Simulation summary

According to HSE06, a neutral Sn-site vacancy (V_Sn) in LaAu5Ga2Sn (space group P4/mmm) (36-atom supercell, referenced to the pure elements) (remark: doubtful: it includes the strain energy of another functional's geometry) has an energy of formation of 0.73 eV.